First-principles data

Within ωB97M-V//ωB97X-D3(BJ), the gas-phase dissociation SeMe(tBu)⁻ (in loosely held pieces) → Se(tBu)⁻ + CH3 (remark: not checked against measurements; the ion is at best metastable) is found to have a dissociation energy at 0 K of 0.29 eV. strontium- and hafnium-codoped wurtzite AlN, with 12.5% and 12.5% of cation sites occupied, respectively (fully relaxed, single Al36Sr6Hf6N48 SQS, single domain) was studied in r2SCAN meta-GGA (remark: not checked against measurements), where its piezoelectric constant e33 equals 1.27 C/m², its piezoelectric constant e31 equals -0.56 C/m², its piezoelectric constant e15 equals -0.32 C/m² and its piezoelectric constant e31,f of a clamped film equals -1.07 C/m². Within DD-PBE0 on HSE06 geometries, As on N's site next to Mn on Ga's site in wurtzite GaN (P63mc) (charge +1, spin 3/2, about Cs symmetry, nucleus: Ga with 4 N at 1.93 to 1.95 Å, 3.29 Å from the atom with the most spin, mean of 2 alike) is found to have a net spin on the atom (in its Voronoi cell) of 0.011 electrons. Within DFT (PBEsol), a periodically ordered alloy containing 1 Ti_Ge per 16 Ge lattice sites in germanium (Fd-3m) (cell formula Ge15Ti, SG F-43m, charge 0, shear plane (111), shear direction [11-2], other σij = 0) (remark: not checked against measurements; the structure may change to another form before the highest stress; the unstrained cell is only metastable, so the peak may mark the guest's rearrangement and not the crystal's failure; earlier instabilities weren't tested; the guest probably rearranges at a first, lower peak) is found to have an ideal shear strength (a later, higher peak of the true stress) of 3.36 GPa. aqueous [Y(C2H3O2)(OH)(H2O)5]⁺ (distorted dodecahedral, singlet, ligand bound by 2 carboxyl O; ligand, in any protonation state: acetate) was studied in B3LYP-D4/C-PCM with no outer waters, where its O-H bond length of the most positive H equals 0.971 Å, its zero-point energy equals 476.2 kJ/mol and its coordination number of Y equals 8. Within HSE06 hybrid DFT, the vacancy-W pair (VO–WHf) in ordered Hf0.5Zr0.5O2 (Pc) (polar orthorhombic phase, Hf and Zr in alternate (001) planes, charge +1, spin 1/2, on the O site with 2 Hf and 2 Zr at a mean 2.19 Å, about C1 symmetry, nucleus: Zr with 6 O at 2.06 to 2.23 Å, 3.41 Å from the atom with the most spin) (remark: hardly checked against measurements for such a metal; the isotropic part is numerically unsure by about 3 MHz; the isotropic part lacks core polarization) is found to have an isotropic ⁹¹Zr hyperfine coupling a of 14.9 MHz. Within r2SCAN meta-GGA, an O atom (bonded to 1 In and 3 Zn; to 1 In and 2 Zn without the defect; 3.19 Å from the defect) at interstitial H (charge +1; as a hydroxyl; nearest metals Zn at 2.5 Å, Zn at 2.6 Å, Zn at 2.6 Å, In at 2.6 Å and In at 2.8 Å) in In-Zn-O in the amorphous phase (In:Zn at. ratio 1:1) (remark: not checked against measurements; a learned potential made the glass; without the cell's charged background, about 0.2 eV higher per unit of positive charge; with the core hole its sign may differ) is found to have an initial-state O 1s binding-energy shift (relative to its element's mean in the defect-free film) of -0.13 eV and an initial-state O 1s binding-energy shift (relative to the same atom without the defect) of 0.37 eV. a short-circuited IrAl(001)/Zn0.67Mg0.33O(0001)/IrAl(001) capacitor with a wurtzite film and Al-terminated electrodes (8 cation planes thick, ordered alloy with zigzag chains of the rarer cation, CsCl-type IrAl strained to fit the film, single domain) was studied in PBEsol on r²SCAN+rVV10 geometries (remark: the same calculation in r2SCAN+rVV10 missed its lab check; the electrode is strained by up to 6.2%; an interface reacted; a band edge is near the Fermi level in r2SCAN+rVV10, so carriers may spill into the film; includes any change in the interface's bonding), where its change in the electron barrier on polarization switching (pointing away from the electrode minus toward it) equals -0.58 eV. Within optB88-vdW//rev-vdW-DF2, the CH2CC* fragmentation step giving CH2* + C2* on a Ti5Si3(0001) slab with an Si/Ti mixed termination (remark: not checked against measurements; the program warned about an electronic state; an adsorbed atom has sunk below the surface) is found to have a reaction energy (each species adsorbed separately) of -1.64 eV. Within rev-vdW-DF2, the band of the bend of OH bonded to Hf and Si (mixed with the bend of OH bonded to Hf; Hf-O stretch of OH bonded to Hf; the lower in wavenumber of 2 such; 2 modes per cell) at the reacting site before the step Hf-O-H* + SiMe3(NMe2) → Hf-O-SiMe3* + HNMe2 (earlier: HfCl4 binds at O-H and loses Cl as HCl, then H2O replaces the grafted group's Cl with OH, releasing HCl (three times)) on α-cristobalite SiO2(101) with a single-silanol density of 4.9 nm⁻² (cell area 1.6 nm²) (remark: not checked against measurements; less sure, as it couples to atoms that were held) is found to have an infrared intensity (per cell, field normal to the surface) of 18 km/mol. Within r²SCAN+rVV10, the etch step (*N)2(*NH)SiCl + HCl(g) → (*N)(*NH)SiCl2 + *NH (HCl breaking the Si-N back bond (to *N)) on β-Si3N4(0001) with NH2 and NH coverages of 6.0 and 6.0 nm⁻² (1.50 nm² surface cell) is found to have a highest occupied level of the slab (before the step, relative to vacuum) of -4.51 eV, a lowest unoccupied level of the slab (before the step, relative to vacuum) of -0.60 eV and a change in the cell's outward dipole (with the products adsorbed, from the surface before the step) of -0.32 e Å. Within r2SCAN meta-GGA, a freestanding 0.68-nm-thick (11-20)-oriented thin film of ruthenium metal (P63/mmc) (5 layers of atoms, upper face decorated with ordered oxygen adatoms at an areal density of 5 nm⁻²) (remark: magnetic here, unlike the bulk, perhaps spuriously) is found to have a relaxed interlayer spacing (layers 1 and 2 from the top) of 1.201 Å, a relaxed interlayer spacing (layers 2 and 3 from the top) of 1.405 Å and a relaxed interlayer spacing (layers 3 and 4 from the top) of 1.341 Å. A substitutional Fe dopant (FeOs) in osmium (P63/mmc) was studied in r2SCAN meta-GGA, where its Bader charge of Fe equals 0.57 e, its magnetic moment of Fe equals 2.53 μB, its relaxation volume equals -1.9 Å³ and its shortest Fe-Os distance equals 2.66 Å. the reactant complex of the gas-phase protolysis PtCl2(CO)2 + CH3SH → Pt(CH3S)Cl(CO)2 + HCl (singlet) was studied in ωB97X-D3(BJ), where its entropy at 298 K and 1 bar relative to the separated reactants equals -139.9 J/(mol K) and its total Hirshfeld charge on the first reactant's atoms equals -0.02 e. Within r²SCAN on HSE06 geometries, the Zn-W pair (ZnGa–WIn) in IGZO (P2/m) (Ga and Zn ordered in rows, charge +1, spin 1/2, on the In site with 6 O at a mean 2.19 Å, about C1 symmetry, nucleus: Zn with 5 O at 1.96 to 2.25 Å, part of the defect, 3.68 Å from the atom with the most spin) is found to have a quadrupole coupling eQVzz/h of ⁶⁷Zn of 19.4 MHz and a net spin on the atom (in its Voronoi cell) of 0.000 electrons. A Ga atom (bonded to 4 O; 2.52 Å from the defect) at interstitial H (charge +1; as a hydroxyl; nearest metals Zn at 2.4 Å, Ga at 2.4 Å, Ga at 2.5 Å, Zn at 2.6 Å and Ga at 2.7 Å) in amorphous Ga-Zn oxide (Ga:Zn = 2:1) was studied in r2SCAN meta-GGA (remark: not checked against measurements; a learned potential made the glass; without the cell's charged background, about 0.2 eV higher per unit of positive charge; with the core hole its sign may differ), where its initial-state Ga 1s binding-energy shift (relative to its element's mean in the defect-free film) equals 0.19 eV and its initial-state Ga 1s binding-energy shift (relative to the same atom without the defect) equals 0.07 eV.